Calculated properties

* CuHg₂InS₄ (space group Pmn2₁), nitrogen-for-sulfur substitution, site 2a at 0 0.16 0.65: HSE06 transition level above valence band (0/-1) 0.24 eV, transition level below conduction band (0/-1) 0.48 eV
* AlSiP (space group P3m1), germanium-for-phosphorus substitution, site 1c at 2/3 1/3 0.42: HSE06 transition level above valence band (0/-1) 0.40 eV, transition level below conduction band (0/-1) 1.26 eV
* B1 SrO, yttrium-for-strontium substitution: r²SCAN with HSE06 band edges (remark: further charges may be stable) transition level above valence band (+1/0) 4.77 eV
* rutile SnO₂ (space group P4₂/mnm), silicon-for-tin substitution: r²SCAN with HSE06 band edges transition level above valence band (+1/0) 0.72 eV, transition level below conduction band (+1/0) 2.12 eV
* B-Ta2O5 (space group C2/c), Ge on Ta's site: HSE06 transition level above valence band (+1/0) 0.82 eV, transition level below conduction band (+1/0) 3.89 eV, transition level above valence band (0/-1) 1.05 eV, transition level below conduction band (0/-1) 3.65 eV
* monoclinic ZrO₂, tantalum-for-zirconium substitution: r²SCAN with HSE06 band edges transition level above valence band (+1/0) 4.33 eV
* Sm3Au3Bi4 (space group I-43d), interstitial Bi: HSE06 (remark: 4f levels left out) transition level above valence band (+3/+2) 0.31 eV, transition level below conduction band (+3/+2) 0.46 eV, transition level above valence band (+2/+1) 0.33 eV, transition level below conduction band (+2/+1) 0.44 eV
* rhombohedral LaAlO3 (space group R-3c), Ca on La's site next to N on O's site: PBE0 transition level above valence band (+4/+3) 0.97 eV, transition level above valence band (+3/+2) 1.78 eV, transition level above valence band (-1/-2) 2.58 eV